crystal & case & functional & d_TS(Ru-C), breaking bond [Å] & ν_imag of the transition state (magnitude, slab frozen) [cm⁻¹] & net charge on the adsorbate at the saddle point (Bader partitioning) [e] & ΔE_ZPE‡ for the forward reaction [eV] \\
\hline
the reaction Ru(cyclo[CH2CHCHCHCHCH])(cymene)* → Ru(cymene)* + cyclo[CH2CHCHCHCHCH]* on Ru(10-15) & cymene: p-cymene & rev-vdW-DF2 & 3.14 & 94 & -0.63 & 0.00 \\